{"compound": "ordered Sn₀.₇₅Ge₀.₂₅O₂", "space_group": "C2/m", "method": "rigid-ion Morse (force field)", "volume per atom [Å³ per atom]": 11}
{"compound": "Cu3TeS3Cl", "space_group": "R3m", "system": "+1% biaxial strain in the (11-20) plane, other dimensions held", "method": "SevenNet-0 (machine-learned potential)", "E(ε) − E(0) [meV per atom]": 1.000, "average of the two in-plane principal stresses (tension taken as positive) [GPa]": 0.842}